Relaxed structures from a DFT study of Al(CH3CH(CH2)CH3)3 adsorbed on Al-terminated RuAl(100) precovered with 1.2 chd per nm²

They can include metastable forms and reference structures, such as a clean host or a free molecule. Learned potentials proposed many of the starting structures, and made any amorphous part.

A slab (Al73C24H43Ru54), relaxed in rev-vdW-DF2 with the first 72 atoms held:
194
Lattice="12.6974 0 0 0 12.6974 0 0 0 30" pbc="T T F"
Al 0 0 6
Al 4.233 0 6
Al 8.465 0 6
Al 2.116 2.116 6
Al 6.349 2.116 6
Al 10.581 2.116 6
Al 0 4.233 6
Al 4.233 4.233 6
Al 8.465 4.233 6
Al 2.116 6.349 6
Al 6.349 6.349 6
Al 10.581 6.349 6
Al 0 8.465 6
Al 4.233 8.465 6
Al 8.465 8.465 6
Al 2.116 10.581 6
Al 6.349 10.581 6
Al 10.581 10.581 6
Ru 2.116 0 7.496
Ru 6.349 0 7.496
Ru 10.581 0 7.496
Ru 0 2.116 7.496
Ru 4.233 2.116 7.496
Ru 8.465 2.116 7.496
Ru 2.116 4.233 7.496
Ru 6.349 4.233 7.496
Ru 10.581 4.233 7.496
Ru 0 6.349 7.496
Ru 4.233 6.349 7.496
Ru 8.465 6.349 7.496
Ru 2.116 8.465 7.496
Ru 6.349 8.465 7.496
Ru 10.581 8.465 7.496
Ru 0 10.581 7.496
Ru 4.233 10.581 7.496
Ru 8.465 10.581 7.496
Al 0 0 8.993
Al 4.233 0 8.993
Al 8.465 0 8.993
Al 2.116 2.116 8.993
Al 6.349 2.116 8.993
Al 10.581 2.116 8.993
Al 0 4.233 8.993
Al 4.233 4.233 8.993
Al 8.465 4.233 8.993
Al 2.116 6.349 8.993
Al 6.349 6.349 8.993
Al 10.581 6.349 8.993
Al 0 8.465 8.993
Al 4.233 8.465 8.993
Al 8.465 8.465 8.993
Al 2.116 10.581 8.993
Al 6.349 10.581 8.993
Al 10.581 10.581 8.993
Ru 2.116 0 10.489
Ru 6.349 0 10.489
Ru 10.581 0 10.489
Ru 0 2.116 10.489
Ru 4.233 2.116 10.489
Ru 8.465 2.116 10.489
Ru 2.116 4.233 10.489
Ru 6.349 4.233 10.489
Ru 10.581 4.233 10.489
Ru 0 6.349 10.489
Ru 4.233 6.349 10.489
Ru 8.465 6.349 10.489
Ru 2.116 8.465 10.489
Ru 6.349 8.465 10.489
Ru 10.581 8.465 10.489
Ru 0 10.581 10.489
Ru 4.233 10.581 10.489
Ru 8.465 10.581 10.489
Al 0 0.009 11.97
Al 4.238 0.002 11.961
Al 2.109 2.119 11.961
Al 6.351 2.119 11.973
Al 10.591 2.113 11.955
Al 0.009 4.229 11.971
Al 4.242 4.232 11.962
Al 8.453 4.231 11.955
Al 2.117 6.348 11.966
Al 6.347 6.338 11.97
Al 10.585 6.351 11.957
Al 4.219 8.464 11.951
Al 8.478 8.464 11.962
Al 12.69 8.454 11.972
Al 2.13 10.582 11.962
Al 6.342 10.593 11.973
Al 10.568 10.582 11.952
Al 8.465 12.696 11.965
Ru 10.615 0.004 13.527
Ru 4.238 2.119 13.515
Ru 8.468 2.118 13.515
Ru 2.119 4.23 13.528
Ru 10.589 4.23 13.491
Ru 4.262 6.342 13.528
Ru 8.439 6.355 13.509
Ru 2.078 8.479 13.515
Ru 6.356 8.464 13.465
Ru 10.591 8.46 13.52
Ru 0.008 10.58 13.465
Ru 4.242 10.588 13.521
Ru 8.428 10.567 13.517
Ru 2.091 12.691 13.509
Ru 0.006 2.074 13.584
Ru 6.354 4.275 13.59
Ru 0.004 6.38 13.572
Ru 6.351 12.667 13.578
Al 10.556 6.354 14.75
Al 4.222 8.467 14.703
Al 10.571 10.579 14.708
Al 2.13 2.096 14.78
Al 6.356 2.12 14.771
Al 10.577 2.114 14.774
Al 4.232 4.237 14.793
Al 12.692 4.23 14.767
Al 8.489 4.25 14.766
Al 2.142 6.372 14.767
Al 8.456 8.456 14.846
Al 2.108 10.586 14.848
Al 4.207 12.688 14.763
Al 8.493 12.678 14.759
Al 6.359 6.457 15.043
Al 12.677 8.557 15.008
Al 6.332 10.487 15.006
Al 0.013 12.584 15.048
H 4.414 9.016 16.662
H 10.776 10.057 16.679
H 9.356 3.269 17.146
C 6.67 6.936 17.058
C 7.849 7.846 17.13
C 0.05 9.146 17.079
C 6.399 9.889 17.074
C 1.529 11.169 17.111
C 0.361 12.098 17.052
C 7.688 9.217 17.206
C 1.348 9.801 17.2
H 6.768 2.696 17.261
H 11.482 4.436 17.264
H 8.847 7.433 17.323
H 2.531 11.57 17.309
H 9.067 4.988 17.402
H 2.226 9.166 17.361
H 8.575 9.839 17.366
H 0.653 0.368 17.503
H 8.613 0.767 17.496
H 6.934 5.958 17.509
C 5.196 9.023 17.473
C 11.561 10.032 17.487
H 0.048 8.176 17.602
H 6.404 10.856 17.602
H 6.13 0.45 17.808
H 4.598 6.959 17.781
H 10.997 12.1 17.807
C 9.459 4.076 17.907
C 5.515 7.569 17.864
C 11.908 11.48 17.877
H 11.384 2.127 18.204
C 10.945 4.269 18.227
C 6.626 2.493 18.347
H 4.643 9.507 18.299
H 11.004 9.554 18.314
C 8.168 0.48 18.466
C 6.722 0.97 18.59
H 5.605 2.844 18.584
H 10.783 6.411 18.628
H 8.245 12.083 18.567
C 11.541 3.006 18.852
H 5.794 7.572 18.935
H 12.205 11.476 18.944
H 12.625 3.111 19.017
C 11.201 5.502 19.093
Al 8.054 3.576 19.221
H 12.28 5.665 19.24
H 8.807 0.917 19.261
H 11.073 2.793 19.83
H 7.939 6.535 19.797
C 6.137 0.576 19.947
H 5.726 5.181 19.919
H 5.084 0.886 20.03
H 10.737 5.393 20.087
H 6.185 12.183 20.098
H 6.692 1.052 20.773
C 7.904 6.584 20.9
C 5.786 5.228 21.021
C 8.037 4.058 21.148
H 7.349 7.497 21.168
H 5.195 6.101 21.34
H 8.938 6.698 21.259
H 5.301 4.322 21.418
H 9.073 4.162 21.517
C 7.24 5.336 21.489
H 7.6 3.205 21.701
H 7.225 5.458 22.59

A slab (Al73C24H43Ru54), relaxed in rev-vdW-DF2 with the first 72 atoms held:
194
Lattice="12.6974 0 0 0 12.6974 0 0 0 30" pbc="T T F"
Al 0 0 6
Al 4.233 0 6
Al 8.465 0 6
Al 2.116 2.116 6
Al 6.349 2.116 6
Al 10.581 2.116 6
Al 0 4.233 6
Al 4.233 4.233 6
Al 8.465 4.233 6
Al 2.116 6.349 6
Al 6.349 6.349 6
Al 10.581 6.349 6
Al 0 8.465 6
Al 4.233 8.465 6
Al 8.465 8.465 6
Al 2.116 10.581 6
Al 6.349 10.581 6
Al 10.581 10.581 6
Ru 2.116 0 7.496
Ru 6.349 0 7.496
Ru 10.581 0 7.496
Ru 0 2.116 7.496
Ru 4.233 2.116 7.496
Ru 8.465 2.116 7.496
Ru 2.116 4.233 7.496
Ru 6.349 4.233 7.496
Ru 10.581 4.233 7.496
Ru 0 6.349 7.496
Ru 4.233 6.349 7.496
Ru 8.465 6.349 7.496
Ru 2.116 8.465 7.496
Ru 6.349 8.465 7.496
Ru 10.581 8.465 7.496
Ru 0 10.581 7.496
Ru 4.233 10.581 7.496
Ru 8.465 10.581 7.496
Al 0 0 8.993
Al 4.233 0 8.993
Al 8.465 0 8.993
Al 2.116 2.116 8.993
Al 6.349 2.116 8.993
Al 10.581 2.116 8.993
Al 0 4.233 8.993
Al 4.233 4.233 8.993
Al 8.465 4.233 8.993
Al 2.116 6.349 8.993
Al 6.349 6.349 8.993
Al 10.581 6.349 8.993
Al 0 8.465 8.993
Al 4.233 8.465 8.993
Al 8.465 8.465 8.993
Al 2.116 10.581 8.993
Al 6.349 10.581 8.993
Al 10.581 10.581 8.993
Ru 2.116 0 10.489
Ru 6.349 0 10.489
Ru 10.581 0 10.489
Ru 0 2.116 10.489
Ru 4.233 2.116 10.489
Ru 8.465 2.116 10.489
Ru 2.116 4.233 10.489
Ru 6.349 4.233 10.489
Ru 10.581 4.233 10.489
Ru 0 6.349 10.489
Ru 4.233 6.349 10.489
Ru 8.465 6.349 10.489
Ru 2.116 8.465 10.489
Ru 6.349 8.465 10.489
Ru 10.581 8.465 10.489
Ru 0 10.581 10.489
Ru 4.233 10.581 10.489
Ru 8.465 10.581 10.489
Al 2.131 2.12 11.949
Al 4.237 0 11.961
Al 8.464 -0.001 11.963
Al 6.356 2.107 11.972
Al 10.566 2.111 11.963
Al 0.01 4.243 11.971
Al 4.215 4.235 11.964
Al 8.476 4.231 11.95
Al 2.112 6.348 11.963
Al 6.347 6.357 11.969
Al 10.582 6.351 11.962
Al 4.241 8.465 11.959
Al 8.455 8.466 11.957
Al 12.694 8.465 11.973
Al 2.106 10.578 11.956
Al 6.346 10.579 11.971
Al 10.591 10.584 11.962
Al 12.693 12.685 11.971
Ru 10.607 0.007 13.532
Ru 4.27 2.131 13.511
Ru 8.453 2.111 13.523
Ru 12.691 2.118 13.46
Ru 2.1 4.238 13.537
Ru 6.339 4.234 13.467
Ru 10.618 4.223 13.501
Ru 4.256 6.342 13.51
Ru 8.43 6.355 13.521
Ru 2.111 8.469 13.51
Ru 10.576 8.469 13.516
Ru 4.23 10.577 13.52
Ru 8.465 10.581 13.509
Ru 2.093 12.689 13.504
Ru 6.347 0.034 13.573
Ru 12.694 6.31 13.576
Ru 6.345 8.422 13.581
Ru 12.694 10.615 13.588
Al 2.127 2.119 14.702
Al 8.477 4.233 14.702
Al 4.205 0.022 14.754
Al 8.487 0.01 14.768
Al 10.592 2.128 14.841
Al 4.238 4.237 14.849
Al 2.14 6.346 14.764
Al 10.552 6.331 14.758
Al 4.22 8.447 14.777
Al 8.469 8.46 14.781
Al 12.691 8.457 14.768
Al 2.12 10.591 14.787
Al 6.352 10.579 14.759
Al 10.569 10.593 14.791
Al 0.011 0.104 15.001
Al 6.361 2.213 15.014
Al 0.006 4.131 15.041
Al 6.334 6.239 15.045
H 1.952 1.59 16.678
H 8.23 3.728 16.673
C 12.655 0.717 17.063
C 6.261 2.821 17.077
C 11.206 2.764 17.123
C 12.381 3.672 17.056
C 4.807 4.863 17.112
C 5.984 5.776 17.056
H 11.845 8.684 17.089
C 11.363 1.393 17.187
C 4.966 3.492 17.19
H 9.702 9.886 17.18
H 11.058 11.04 17.171
H 10.465 0.775 17.323
H 4.079 2.869 17.349
H 10.211 3.179 17.305
H 3.808 5.277 17.294
H 7.101 10.602 17.338
C 1.158 1.585 17.477
C 7.453 3.697 17.488
H 12.11 4.647 17.502
H 5.703 6.752 17.496
H 6.249 1.863 17.621
H 5.358 12.392 17.578
H 12.65 12.453 17.6
H 7.976 0.1 17.835
H 1.752 3.648 17.791
H 8.041 5.756 17.823
C 10.554 10.26 17.79
C 0.835 3.039 17.868
C 7.122 5.146 17.886
H 4.695 10.791 18
C 11.528 9.114 18.074
H 0.622 10.355 18.187
H 1.701 1.098 18.309
H 8.011 3.209 18.309
H 9.944 7.626 18.291
C 6.853 11.001 18.347
C 5.427 11.56 18.298
C 7.895 12.09 18.686
C 10.841 7.975 18.83
C 0.105 9.58 18.777
H 0.549 3.039 18.938
H 0.807 8.742 18.915
H 6.82 5.141 18.952
H 11.515 7.113 18.957
H 6.196 9.037 19.079
Al 9.642 11.313 19.22
H 7.923 9.336 19.31
C 6.928 9.823 19.325
H 5.135 11.948 19.288
H 7.516 12.696 19.533
H 12.301 0.224 19.817
H 10.526 8.304 19.836
H 12.579 10.003 19.768
H 10.016 1.418 19.96
H 6.73 10.159 20.357
C 12.323 0.242 20.921
C 10.07 1.348 21.062
C 10.236 11.505 21.104
H 0.115 1.181 21.224
H 0.257 12.102 21.257
H 9.041 1.286 21.447
H 10.512 2.291 21.42
H 10.888 10.665 21.402
C 10.909 0.142 21.495
H 9.307 11.39 21.697
H 10.996 0.178 22.598

A slab (Al73C24H43Ru54), relaxed in rev-vdW-DF2 with the first 72 atoms held:
194
Lattice="12.6974 0 0 0 12.6974 0 0 0 30" pbc="T T F"
Al 0 0 6
Al 4.233 0 6
Al 8.465 0 6
Al 2.116 2.116 6
Al 6.349 2.116 6
Al 10.581 2.116 6
Al 0 4.233 6
Al 4.233 4.233 6
Al 8.465 4.233 6
Al 2.116 6.349 6
Al 6.349 6.349 6
Al 10.581 6.349 6
Al 0 8.465 6
Al 4.233 8.465 6
Al 8.465 8.465 6
Al 2.116 10.581 6
Al 6.349 10.581 6
Al 10.581 10.581 6
Ru 2.116 0 7.496
Ru 6.349 0 7.496
Ru 10.581 0 7.496
Ru 0 2.116 7.496
Ru 4.233 2.116 7.496
Ru 8.465 2.116 7.496
Ru 2.116 4.233 7.496
Ru 6.349 4.233 7.496
Ru 10.581 4.233 7.496
Ru 0 6.349 7.496
Ru 4.233 6.349 7.496
Ru 8.465 6.349 7.496
Ru 2.116 8.465 7.496
Ru 6.349 8.465 7.496
Ru 10.581 8.465 7.496
Ru 0 10.581 7.496
Ru 4.233 10.581 7.496
Ru 8.465 10.581 7.496
Al 0 0 8.993
Al 4.233 0 8.993
Al 8.465 0 8.993
Al 2.116 2.116 8.993
Al 6.349 2.116 8.993
Al 10.581 2.116 8.993
Al 0 4.233 8.993
Al 4.233 4.233 8.993
Al 8.465 4.233 8.993
Al 2.116 6.349 8.993
Al 6.349 6.349 8.993
Al 10.581 6.349 8.993
Al 0 8.465 8.993
Al 4.233 8.465 8.993
Al 8.465 8.465 8.993
Al 2.116 10.581 8.993
Al 6.349 10.581 8.993
Al 10.581 10.581 8.993
Ru 2.116 0 10.489
Ru 6.349 0 10.489
Ru 10.581 0 10.489
Ru 0 2.116 10.489
Ru 4.233 2.116 10.489
Ru 8.465 2.116 10.489
Ru 2.116 4.233 10.489
Ru 6.349 4.233 10.489
Ru 10.581 4.233 10.489
Ru 0 6.349 10.489
Ru 4.233 6.349 10.489
Ru 8.465 6.349 10.489
Ru 2.116 8.465 10.489
Ru 6.349 8.465 10.489
Ru 10.581 8.465 10.489
Ru 0 10.581 10.489
Ru 4.233 10.581 10.489
Ru 8.465 10.581 10.489
Al 2.131 2.12 11.949
Al 4.238 0 11.961
Al 8.464 -0.001 11.964
Al 6.357 2.106 11.972
Al 10.566 2.11 11.963
Al 0.01 4.243 11.971
Al 4.215 4.235 11.965
Al 8.476 4.231 11.95
Al 2.112 6.348 11.963
Al 6.347 6.357 11.969
Al 10.582 6.351 11.962
Al 4.241 8.466 11.959
Al 8.455 8.467 11.957
Al 12.694 8.465 11.973
Al 2.106 10.577 11.956
Al 6.347 10.579 11.972
Al 10.591 10.585 11.962
Al 12.693 12.686 11.97
Ru 10.608 0.007 13.534
Ru 4.27 2.131 13.512
Ru 8.453 2.11 13.525
Ru 12.691 2.118 13.46
Ru 2.1 4.238 13.537
Ru 6.339 4.233 13.467
Ru 10.618 4.223 13.501
Ru 4.257 6.342 13.511
Ru 8.43 6.355 13.521
Ru 2.112 8.469 13.511
Ru 10.576 8.469 13.516
Ru 4.23 10.578 13.52
Ru 8.466 10.58 13.511
Ru 2.094 12.689 13.503
Ru 6.348 0.034 13.575
Ru 12.694 6.31 13.575
Ru 6.345 8.422 13.582
Ru 12.694 10.616 13.587
Al 2.127 2.119 14.701
Al 8.477 4.234 14.702
Al 4.205 0.022 14.756
Al 8.488 0.01 14.77
Al 10.592 2.128 14.842
Al 4.238 4.237 14.85
Al 2.14 6.346 14.764
Al 10.552 6.33 14.758
Al 4.219 8.447 14.778
Al 8.47 8.46 14.782
Al 12.691 8.457 14.767
Al 2.12 10.592 14.786
Al 6.352 10.578 14.759
Al 10.571 10.592 14.79
Al 0.013 0.105 15
Al 6.362 2.213 15.014
Al 0.005 4.131 15.041
Al 6.334 6.239 15.046
H 1.956 1.597 16.676
H 8.232 3.728 16.675
H 11.958 8.657 17.047
C 12.663 0.717 17.063
C 6.263 2.819 17.079
C 11.207 2.758 17.124
C 12.379 3.67 17.056
C 4.808 4.86 17.112
C 5.984 5.775 17.056
C 11.369 1.387 17.19
C 4.969 3.489 17.191
H 9.801 9.819 17.221
H 11.129 10.999 17.152
H 10.473 0.767 17.327
H 10.21 3.17 17.308
H 3.809 5.273 17.295
H 4.082 2.866 17.351
H 7.275 10.559 17.389
C 1.163 1.589 17.476
C 7.455 3.696 17.491
H 12.104 4.645 17.501
H 5.702 6.749 17.497
H 6.253 1.86 17.62
H 5.515 12.329 17.629
H 12.664 12.452 17.598
H 1.75 3.654 17.791
H 8.041 5.756 17.826
C 10.668 10.213 17.796
H 8.107 0.073 17.943
C 0.834 3.041 17.867
C 7.122 5.146 17.888
C 11.675 9.088 18.044
H 4.859 10.719 18.027
H 0.749 10.362 18.067
H 1.708 1.104 18.307
H 8.013 3.209 18.311
H 10.135 7.567 18.333
C 5.583 11.491 18.341
C 7.012 10.941 18.4
C 0.274 9.582 18.685
C 11.046 7.939 18.833
H 0.996 8.758 18.797
C 8.04 12.033 18.769
H 0.549 3.04 18.937
H 11.744 7.093 18.934
H 6.819 5.14 18.953
H 6.359 8.963 19.102
Al 9.802 11.258 19.258
H 5.276 11.865 19.332
H 8.081 9.271 19.358
C 7.083 9.751 19.365
H 7.66 12.604 19.64
H 0.087 10.009 19.683
H 12.454 0.211 19.81
H 10.766 8.265 19.85
H 10.158 1.364 20.055
H 6.871 10.073 20.399
C 12.512 0.201 20.912
C 10.455 11.425 21.124
H 0.298 1.14 21.224
C 10.248 1.266 21.154
H 0.47 12.064 21.206
H 11.129 10.588 21.381
C 11.119 0.063 21.528
H 10.685 2.206 21.524
H 9.232 1.176 21.567
H 9.548 11.28 21.744
H 11.241 0.073 22.628

A slab (Al73C24H43Ru54), relaxed in rev-vdW-DF2 with the first 72 atoms held:
194
Lattice="12.6974 0 0 0 12.6974 0 0 0 30" pbc="T T F"
Al 0 0 6
Al 4.233 0 6
Al 8.465 0 6
Al 2.116 2.116 6
Al 6.349 2.116 6
Al 10.581 2.116 6
Al 0 4.233 6
Al 4.233 4.233 6
Al 8.465 4.233 6
Al 2.116 6.349 6
Al 6.349 6.349 6
Al 10.581 6.349 6
Al 0 8.465 6
Al 4.233 8.465 6
Al 8.465 8.465 6
Al 2.116 10.581 6
Al 6.349 10.581 6
Al 10.581 10.581 6
Ru 2.116 0 7.496
Ru 6.349 0 7.496
Ru 10.581 0 7.496
Ru 0 2.116 7.496
Ru 4.233 2.116 7.496
Ru 8.465 2.116 7.496
Ru 2.116 4.233 7.496
Ru 6.349 4.233 7.496
Ru 10.581 4.233 7.496
Ru 0 6.349 7.496
Ru 4.233 6.349 7.496
Ru 8.465 6.349 7.496
Ru 2.116 8.465 7.496
Ru 6.349 8.465 7.496
Ru 10.581 8.465 7.496
Ru 0 10.581 7.496
Ru 4.233 10.581 7.496
Ru 8.465 10.581 7.496
Al 0 0 8.993
Al 4.233 0 8.993
Al 8.465 0 8.993
Al 2.116 2.116 8.993
Al 6.349 2.116 8.993
Al 10.581 2.116 8.993
Al 0 4.233 8.993
Al 4.233 4.233 8.993
Al 8.465 4.233 8.993
Al 2.116 6.349 8.993
Al 6.349 6.349 8.993
Al 10.581 6.349 8.993
Al 0 8.465 8.993
Al 4.233 8.465 8.993
Al 8.465 8.465 8.993
Al 2.116 10.581 8.993
Al 6.349 10.581 8.993
Al 10.581 10.581 8.993
Ru 2.116 0 10.489
Ru 6.349 0 10.489
Ru 10.581 0 10.489
Ru 0 2.116 10.489
Ru 4.233 2.116 10.489
Ru 8.465 2.116 10.489
Ru 2.116 4.233 10.489
Ru 6.349 4.233 10.489
Ru 10.581 4.233 10.489
Ru 0 6.349 10.489
Ru 4.233 6.349 10.489
Ru 8.465 6.349 10.489
Ru 2.116 8.465 10.489
Ru 6.349 8.465 10.489
Ru 10.581 8.465 10.489
Ru 0 10.581 10.489
Ru 4.233 10.581 10.489
Ru 8.465 10.581 10.489
Al 10.576 10.584 11.946
Al 8.472 0 11.951
Al 12.694 0.01 11.972
Al 2.116 2.116 11.968
Al 6.341 2.114 11.956
Al 10.594 2.116 11.957
Al 0.009 4.229 11.976
Al 4.231 4.223 11.968
Al 8.461 4.235 11.95
Al 10.583 6.346 11.957
Al 2.1 6.352 11.957
Al 6.357 6.351 11.958
Al 0.008 8.458 11.976
Al 4.229 8.475 11.98
Al 8.462 8.462 11.956
Al 2.135 10.582 11.967
Al 6.332 10.579 11.964
Al 4.229 12.695 11.978
Ru 6.352 0.002 13.528
Ru 10.608 0.006 13.544
Ru 8.473 2.115 13.498
Ru 2.146 4.23 13.53
Ru 6.324 4.239 13.511
Ru 10.585 4.232 13.517
Ru 4.239 6.347 13.46
Ru 8.451 6.348 13.52
Ru 2.118 8.486 13.528
Ru 6.324 8.45 13.534
Ru 10.604 8.46 13.518
Ru 0.009 10.584 13.464
Ru 8.457 10.581 13.497
Ru 2.09 12.687 13.512
Ru -0.001 2.075 13.574
Ru 4.238 2.156 13.565
Ru 12.686 6.386 13.556
Ru 4.219 10.539 13.585
Al 4.211 0 14.747
Al 0.025 4.235 14.749
Al 8.444 4.231 14.74
Al 2.129 6.364 14.725
Al 8.466 8.467 14.743
Al 10.594 10.58 14.721
Al 2.119 2.103 14.784
Al 6.363 2.134 14.77
Al 10.578 2.118 14.793
Al 10.565 6.354 14.78
Al 6.345 10.565 14.779
Al 8.484 12.693 14.752
Al 6.316 6.336 14.853
Al 2.084 10.584 14.87
Al 4.236 4.326 15.03
Al 4.21 8.363 15.012
Al 0.018 8.556 15.001
Al 0.001 12.603 15.038
H 2.301 6.864 16.72
H 10.762 10.011 16.672
C 4.563 4.767 17.042
H 7.808 1.766 17.064
H 10.239 3.192 17.053
C 5.742 5.668 17.104
C 4.309 7.726 17.085
C 0.077 9.179 17.064
C 1.481 11.263 17.129
C 0.293 12.148 17.057
C 5.598 7.04 17.187
C 1.354 9.889 17.185
H 6.74 5.244 17.259
H 6.494 7.652 17.345
H 2.256 9.297 17.347
H 2.473 11.698 17.302
H 0.543 0.43 17.505
H 4.828 3.784 17.473
C 3.109 6.855 17.506
C 11.557 10.025 17.471
H 12.663 2.994 17.559
H 0.114 8.222 17.61
H 4.345 8.68 17.638
H 10.649 1.594 17.685
H 11.544 5.24 17.709
H 6.046 0.265 17.816
H 2.5 4.793 17.78
H 8.384 12.07 17.788
H 10.91 12.069 17.759
C 3.423 5.393 17.869
C 11.844 11.489 17.855
H 6.598 2.695 17.959
C 10.574 2.663 17.979
C 7.394 1.934 18.081
H 11.019 9.533 18.302
C 11.951 3.199 18.39
H 2.583 7.324 18.357
C 6.768 0.619 18.583
C 11.926 4.715 18.602
C 7.832 12.227 18.732
H 0.237 5.106 18.814
H 3.712 5.369 18.938
H 8.365 5.588 18.852
H 12.114 11.505 18.929
H 7.39 11.262 19.026
Al 8.916 2.762 19.072
H 12.512 1.39 19.484
H 11.278 4.982 19.452
H 8.574 12.499 19.508
C 12.487 2.481 19.631
H 6.231 4.226 19.653
H 5.21 1.583 19.771
C 5.99 0.814 19.885
H 0.811 2.813 19.874
C 8.394 5.979 19.889
H 7.768 6.885 19.905
H 9.434 6.276 20.096
H 5.503 12.575 20.199
H 11.85 2.689 20.508
H 6.657 1.136 20.702
C 6.412 4.627 20.663
C 8.767 3.656 20.841
H 5.803 5.538 20.767
C 7.895 4.932 20.888
H 9.788 3.904 21.183
H 6.044 3.884 21.388
H 8.377 2.925 21.575
H 7.987 5.377 21.898

A slab (Al73C24H43Ru54), relaxed in rev-vdW-DF2 with the first 72 atoms held:
194
Lattice="12.6974 0 0 0 12.6974 0 0 0 30" pbc="T T F"
Al 0 0 6
Al 4.233 0 6
Al 8.465 0 6
Al 2.116 2.116 6
Al 6.349 2.116 6
Al 10.581 2.116 6
Al 0 4.233 6
Al 4.233 4.233 6
Al 8.465 4.233 6
Al 2.116 6.349 6
Al 6.349 6.349 6
Al 10.581 6.349 6
Al 0 8.465 6
Al 4.233 8.465 6
Al 8.465 8.465 6
Al 2.116 10.581 6
Al 6.349 10.581 6
Al 10.581 10.581 6
Ru 2.116 0 7.496
Ru 6.349 0 7.496
Ru 10.581 0 7.496
Ru 0 2.116 7.496
Ru 4.233 2.116 7.496
Ru 8.465 2.116 7.496
Ru 2.116 4.233 7.496
Ru 6.349 4.233 7.496
Ru 10.581 4.233 7.496
Ru 0 6.349 7.496
Ru 4.233 6.349 7.496
Ru 8.465 6.349 7.496
Ru 2.116 8.465 7.496
Ru 6.349 8.465 7.496
Ru 10.581 8.465 7.496
Ru 0 10.581 7.496
Ru 4.233 10.581 7.496
Ru 8.465 10.581 7.496
Al 0 0 8.993
Al 4.233 0 8.993
Al 8.465 0 8.993
Al 2.116 2.116 8.993
Al 6.349 2.116 8.993
Al 10.581 2.116 8.993
Al 0 4.233 8.993
Al 4.233 4.233 8.993
Al 8.465 4.233 8.993
Al 2.116 6.349 8.993
Al 6.349 6.349 8.993
Al 10.581 6.349 8.993
Al 0 8.465 8.993
Al 4.233 8.465 8.993
Al 8.465 8.465 8.993
Al 2.116 10.581 8.993
Al 6.349 10.581 8.993
Al 10.581 10.581 8.993
Ru 2.116 0 10.489
Ru 6.349 0 10.489
Ru 10.581 0 10.489
Ru 0 2.116 10.489
Ru 4.233 2.116 10.489
Ru 8.465 2.116 10.489
Ru 2.116 4.233 10.489
Ru 6.349 4.233 10.489
Ru 10.581 4.233 10.489
Ru 0 6.349 10.489
Ru 4.233 6.349 10.489
Ru 8.465 6.349 10.489
Ru 2.116 8.465 10.489
Ru 6.349 8.465 10.489
Ru 10.581 8.465 10.489
Ru 0 10.581 10.489
Ru 4.233 10.581 10.489
Ru 8.465 10.581 10.489
Al 4.234 -0.001 11.967
Al 2.11 2.104 11.971
Al 6.335 2.115 11.951
Al 10.594 2.114 11.962
Al 4.246 4.233 11.961
Al 8.458 4.243 11.97
Al 12.684 4.234 11.951
Al 10.583 6.349 11.964
Al 2.116 6.358 11.97
Al 6.352 6.35 11.958
Al 0.01 8.464 11.959
Al 4.222 8.467 11.959
Al 8.469 8.47 11.97
Al 2.121 10.578 11.975
Al 6.357 10.583 11.959
Al 10.573 10.58 11.959
Al 0.004 12.695 11.96
Al 8.465 12.689 11.971
Ru 10.558 0.003 13.511
Ru 0.011 2.111 13.519
Ru 4.196 2.13 13.515
Ru 8.472 2.119 13.466
Ru 2.125 4.231 13.464
Ru 6.357 4.24 13.519
Ru 10.546 4.22 13.514
Ru 4.208 6.342 13.508
Ru 0.034 6.354 13.529
Ru 6.351 8.47 13.505
Ru 10.585 8.469 13.518
Ru 0.004 10.576 13.514
Ru 4.238 10.579 13.528
Ru 6.381 12.691 13.53
Ru 2.121 0.03 13.572
Ru 8.467 6.318 13.566
Ru 2.119 8.421 13.585
Ru 8.469 10.625 13.585
Al 6.339 2.119 14.703
Al 12.688 4.231 14.707
Al 4.259 0.022 14.767
Al 12.673 0.007 14.757
Al 10.574 2.109 14.842
Al 4.225 4.238 14.848
Al 6.324 6.344 14.757
Al 10.607 6.332 14.758
Al 4.243 8.444 14.774
Al 8.466 8.466 14.758
Al 12.693 8.459 14.791
Al 2.116 10.577 14.77
Al 6.351 10.585 14.792
Al 10.598 10.597 14.785
Al 8.486 0.114 15.033
Al 2.099 2.208 15.005
Al 8.446 4.148 14.995
Al 2.132 6.234 15.047
H 6.526 2.707 16.675
H 0.201 3.696 16.678
H 10.068 10.004 16.929
C 8.822 0.646 17.042
H 12.126 8.724 17.022
C 9.989 1.58 17.102
C 2.173 2.792 17.077
C 8.501 3.589 17.084
C 3.651 4.817 17.11
C 2.483 5.745 17.05
C 9.797 2.947 17.207
C 3.47 3.448 17.199
H 10.992 1.185 17.302
H 4.652 5.218 17.308
H 4.348 2.814 17.36
H 10.674 3.585 17.359
H 11.401 11.097 17.43
C 7.313 2.702 17.479
C 0.986 3.675 17.486
H 2.773 6.713 17.503
H 5.537 9.043 17.522
H 9.126 12.363 17.485
H 2.172 1.82 17.598
H 8.488 4.569 17.587
H 6.738 0.624 17.724
C 7.645 1.242 17.845
H 0.421 5.742 17.79
H 10.037 7.579 17.76
C 10.778 10.242 17.76
H 7.336 10.775 17.779
C 1.331 5.125 17.871
C 11.664 9.017 18.006
H 7.828 8.364 18.232
H 0.432 3.199 18.315
H 6.767 3.164 18.321
C 10.852 7.807 18.467
H 11.483 6.91 18.562
H 5.475 7.626 18.605
C 5.736 8.697 18.551
H 0.736 10.155 18.584
C 7.577 10.436 18.809
H 7.892 1.224 18.923
H 1.621 5.126 18.941
C 7.199 8.947 18.936
C 0.138 9.303 18.945
H 0.8 8.427 19.02
Al 9.484 10.904 19.147
H 11.987 0.103 19.179
H 5.059 9.247 19.226
H 10.398 7.994 19.456
H 6.921 11.028 19.477
H 9.873 1.463 19.779
H 12.479 9.548 19.958
C 12.236 0.116 20.254
H 0.152 1.012 20.441
H 7.219 7.355 20.443
C 7.464 8.425 20.352
H 0.161 11.93 20.462
H 8.518 8.55 20.651
C 10.161 1.401 20.841
C 10.103 11.565 20.915
C 10.967 0.13 21.11
H 10.749 2.303 21.073
H 6.849 8.976 21.083
H 10.664 10.691 21.311
H 9.241 1.43 21.446
H 9.208 11.642 21.56
H 11.289 0.163 22.169
